Calculated properties

| formula | symmetry | case | functional | remark | dissociative chemisorption energy of H2 with fragments on neighbouring sites at the RPBE level [eV] |
|---|---|---|---|---|---|
| MnPt2Zn2Al2 | R-3m | (01-15) surface | RPBE | on (01−15), next to Mn, Pt and Zn | 0.07 |